Simulation summary

RPBE//rev-vdW-DF2 gives RuH(PF2)2(a) → Ru(PF2)2(a) + H(a) on the Ru(0001) facet (remark: this method puts whole depositions too far uphill) a reaction energy at infinite separation of the adsorbed species of -0.20 eV.